Formula, Case, Functional, Remark, Result
β-Si3N4(0001) with 6.0 NH2 and 6.0 NH per nm², "band of the antisymmetric C-H stretch of CH3 bonded to O (4 modes per cell) at the reacting site after the step N-H* + Si(nPr)(OMe)3 → N-Si(nPr)(OMe)2* + MeOH, 1.5 nm² cell", GGA-PBEsol, the product may have lower forms, bond length averaged over the stretching bonds 1.106 Å
amorphous SiO2 with 4.1 OH/nm², "band of the symmetric Si-O stretch of O bonded to two Si (mixed with the Si-C stretch of CH2 bonded to C and Si; the lower in wavenumber of 2 such; one mode per cell) at the reacting site after the step O-H* + O-Si(nPr)Cl2* → (O)2Si(nPr)Cl* + HCl (earlier: Si(nPr)Cl3 binds at O-H and loses Cl as HCl), cell area 1.5 nm²", r²SCAN+rVV10, "one small patch, and a learned potential made the glass; the product may have lower forms", bond length averaged over the stretching bonds 1.645 Å; axial component of the bond's Cartesian interatomic force constant 22.7 eV/Å²
clean Mo(110), "band of the C-C stretch of CH3 bonded to C (mixed with the rock of CH3 bonded to C; symmetric N-C stretch of CH bonded to two C and N; the highest in wavenumber of 3 such; one mode per cell) at the reacting site after the step SiH3(NiPr2) → SiH3* + NiPr2*, cell area 1.1 nm²", GGA-PBEsol, the product may have lower forms, bond length averaged over the stretching bonds 1.523 Å
p(2×2)-O on Ru(0001) at a quarter monolayer in hcp hollows, "band of the antisymmetric Pt-C stretch of CH3 bonded to Pt (one mode per cell) at the reacting site after the step Pt(MeCp)Me3 → Pt(MeCp)Me2* + Me*, cell area 1.0 nm²", r²SCAN+rVV10, the product may have lower forms, bond length averaged over the stretching bonds 2.081 Å; axial component of the bond's Cartesian interatomic force constant 8.6 eV/Å²